formula	system	method	remark	areal density of contacts from the film's Zr to the electrode's Mo [per nm²]	shortest length of contacts from the film's Zr to the electrode's Mo [Å]	mean length of contacts from the film's Zr to the electrode's Mo [Å]
shorted FeCAP made of (001)-oriented Pca21 Hf0.5Zr0.5O2 and Mo(110) electrodes	8 cation planes thick, ordered alloy, bcc Mo strained to fit the film, single domain, polarization counted from cubic fluorite, with Ge in place of all the outermost cations at its top interface, polarized toward the top interface, at the interface that the polarization points away from	r²SCAN+rVV10	not checked against measurements; an interface reacted	13.9	2.94	3.39